Within r2SCAN+rVV10, (Y, Al) co-substituted perovskite BaTiO₃ (3 Y on Ba sites and 3 Al on Ti sites per 8 formula units) (one quasi-random cell, stress-free) (remark: not checked against measurements) is found to have an energy relative to 0.625 perovskite BaTiO3 + 0.375 perovskite YAlO3 of 424.2 meV per formula unit.